A Si atom (bonded to 3 Si at 2.31 to 2.40 Å; 0.0 Å from the defect's centre; 0.7 Å into the Si from the interface) at a Si dangling bond (backed by three Si, a centre of the Pb family) (charge -1; 0.7 Å into the Si from the interface) in a stack of SiO2 on Si(001) under 1.5% biaxial tension was studied in PBEsol ΔSCF on HSE06 geometries (remark: atoms' shifts narrowly missed their lab check; one small model of the interface; the frozen core made Si's shifts 12% too large in test molecules), where its ΔBE(Si 2p) vs. the interior mean of defect-free Si equals -1.40 eV, its initial-state component of the Si 2p binding-energy shift, referenced to the average peak position inside the pristine silicon equals -1.47 eV and its final-state relaxation part of the Si 2p chemical shift vs. the average line inside defect-free silicon equals 0.07 eV.